First-principles data

1. trigonal Ba2Pt4InSn (space group P-3m1): DFT-r2SCAN DOS at E_F 0.41 per eV per atom